{"formula": "C7Si6Sn", "sg": "R3m, #160", "case": "+2% biaxial strain in the (0001) plane", "xc": "DFT (PBEsol)", "average electron effective mass [m_e]": 0.39}